At the PW91 level, CdCo₃O₄ (P3m1, no. 156) (remark: not the ground state) shows a magnetic moment per atom of 1.12 μB per atom.
According to DFT (PBE), AlP₃Sc₂ (P6̄m2, no. 187) has a formation energy from the elements of -0.99 eV atom⁻¹.